DFT results

## orthorhombic YIn2GaN4 [Pmm2, No. 25]
DFT (PBE) results
lattice constant a: 3.303 angstrom
lattice parameter b: 4.739 angstrom
cell parameter along the c axis: 6.548 angstrom
volumetric mass density: 7.199 g/cc
mean nearest-neighbour distance: 2.280 angstrom